Simulation summary

A neutral Cd vacancy in CdZn2STe2 [P3m1] (24-atom cell) was studied in DFT-r2SCAN, where its mean radial shift ⟨Δr⟩ of the defect's first neighbours (negative if inward) equals -0.091 Å and its largest atomic shift in the host crystal equals 0.214 Å.